## α-PbO2-type tin(IV) oxide (Pbcn), (010) surface, terminated by 2 O, with Sn beneath
r²SCAN results
calculated Eg(surface): 1.71 eV